DFT results

compound & space group & case & method & result \\
\hline
GaAlB2P4 & Amm2 & - & r2SCAN & volume 15.8 Å^3/atom \\
ZnSiN2 & P3m1 & under an applied pressure of 12 GPa & HSE06 & calculated lowest direct bandgap 2.396 eV \\
Sc4InN2S & P-6m2 & - & PBEsol & volume 15.4 Å^3/atom \\
In5Al2As4P3 & R3m & - & SevenNet-l3i5 (machine-learned potential) & volume 26.4 Å^3/atom \\
CdSb2 & P43212 & - & r2SCAN+D3(BJ) & volume 35.3 Å^3/atom \\
In4AlPAs4 & Imm2 & under an applied pressure of 1.5 GPa & HSE06 & calculated band-gap energy 1.08 eV \\
Mg2Nb2O7 & C2/m & - & r2SCAN & mass per unit volume 3.876 g/cm^3; mean nearest-neighbour distance 1.887 Å; length of lattice vector a 6.596 Å; unit cell dimension b 8.725 Å; cell parameter along the c axis 5.274 Å; lattice parameter β (conventional cell) 102.1 ° \\
In3Al2As3Sb2 & R3m & +3% biaxial strain parallel to (10-10) & MACE-MPA-0 (machine-learned potential) & lowest zone-centre optic mode frequency (negative when imaginary) 26.09 1/cm \\